According to PBEsol+DMFT, NiRu4 [I4/mmm, no. 139] has a calculated energy band gap of 0.0 eV.
According to vdW-DF3-opt2, a Na dopant on a Hg site (Na(Hg)) in metacinnabar (HgS) (site fraction 1/16) (remark: doubtful: it includes the strain energy of another functional's geometry) has a substitution energy of -0.9 eV.
At the BEEF-vdW level, the (11-20) surface of AsCaLaSe [R3m, no. 160] (thickness t = 10.7 Å) shows an electron affinity (EA) of 3.3 eV.
At the r²SCAN level, Al3Ni5 [Pbam, no. 55] shows a DOS within ~0.4 eV of EF of 0.438 states/eV per atom.